DFT results

CCSD(T)//ωB97X-D3(BJ) gives the gas-phase oxidative addition W(CO)5 + NH3 → WH(NH2)(CO)5 (remark: the same calculation in ωB97M-V missed its lab check on transition metals' reaction enthalpies) a ΔH_rxn at 298 K of -2.8 kJ/mol.
optB88-vdW//PBE0-D3(BJ) predicts that the gas-phase reaction Pt(acac)2 → Pt(acac)(CH3) + CH3C(O)CHCO (acac: acetylacetonate) (remark: not checked against measurements) has an enthalpy of reaction at 298 K of 292.6 kJ/mol.
ωB97M(2)//PBE0-D3(BJ) gives the gas-phase reaction ZrF3 → ZrF2 + F (remark: not checked against measurements; a ground state's spin is unsure) an enthalpy of reaction at 298 K of 671.5 kJ/mol.
PBE0-D3(BJ) predicts that the gas-phase reaction CH3CHCHCCH → CH2CCHCCH + H2 (remark: not checked against measurements) has an enthalpy of reaction at 298 K of 194.8 kJ/mol and a ΔrS at 298 K, 1 bar of 121 J/(mol K).
r2SCAN+rVV10//PBE0-D3(BJ) predicts that the gas-phase reaction CHCCHCCCHCHO → CHCCHCCCHCO + H (remark: not checked against measurements) has an enthalpy of reaction at 298 K of 292.7 kJ/mol.
r2SCAN-D4//PBE0-D3(BJ) gives the gas-phase reaction Rh(EtCp)(chd) + NH3 → Rh(NH2)(chd) + EtCpH (chd: 1,3-cyclohexadiene) (remark: not checked against measurements) an enthalpy of reaction at 298 K of 191.4 kJ/mol.
RPBE//PBE0-D3(BJ) predicts that the gas-phase reaction N2 → 2 N (remark: not checked against measurements) has an enthalpy of reaction at 298 K of 964.3 kJ/mol.
r2SCAN-D4//ωB97X-D3(BJ) predicts that the ligand-exchange pathway from Nb(CH₃)₃Cl₂ + AlH₃ to NbH(CH₃)₂Cl₂ + AlH₂(CH₃) in the gas phase (remark: not checked against measurements) has a ΔH_rxn at 298 K of -12.9 kJ/mol.
r2SCAN-D4//ωB97X-D3(BJ) gives the gas-phase silylation SiH3N(CH3)2 + SiH2Cl2 → SiH3SiHCl2 + HN(CH3)2 (remark: not checked against measurements) a ΔH_rxn at 298 K of 44.2 kJ/mol.
PBE0-D3(BJ) predicts that the gas-phase reaction YCp3 + H2O → YCp2(OH) + CpH (remark: not checked against measurements) has an enthalpy of reaction at 298 K of 25.2 kJ/mol and a molar reaction entropy Δ_rS_m at 298 K and 1 bar of 72 J/(mol K).
PW6B95-D3(BJ)//ωB97X-D3(BJ) gives the ligand-exchange pathway from CuCl + SiH(CH₃)₃ to CuH + SiCl(CH₃)₃ in the gas phase (remark: not checked against measurements) a ΔH_rxn at 298 K of 5.6 kJ/mol.
ωB97M-V//PBE0-D3(BJ) predicts that the gas-phase reaction Sn(vinyl)4 → SnH(vinyl)3 + C2H2 (remark: not checked against measurements) has an enthalpy of reaction at 298 K of 157.8 kJ/mol, a reaction free energy at 298 K and 1 bar of 118 kJ/mol, a reaction free energy at 500 K and 1 bar of 88 kJ/mol and a reaction free energy at 700 K and 1 bar of 59 kJ/mol.
rev-vdW-DF2//PBE0-D3(BJ) predicts that the gas-phase reaction CHCNH2 → CHCNH + H has an enthalpy of reaction at 298 K of 342.1 kJ/mol.
PW6B95-D3(BJ)//ωB97X-D3(BJ) gives the gas-phase ligand exchange Zn(CH3)2 + Zn(C2H5)2 → Zn(C2H5)(CH3) + Zn(C2H5)(CH3) (remark: not checked against measurements) a ΔH_rxn at 298 K of 0.2 kJ/mol.
RPBE//PBE0-D3(BJ) gives the gas-phase reaction Al(N(CH3)2)2F → Al(N(CH3)2)F + N(CH3)2 (remark: not checked against measurements) an enthalpy of reaction at 298 K of 313.8 kJ/mol.
RPBE//PBE0-D3(BJ) gives the gas-phase reaction SiF3CH3 → CH3F + SiF2 (remark: not checked against measurements) an enthalpy of reaction at 298 K of 353.8 kJ/mol.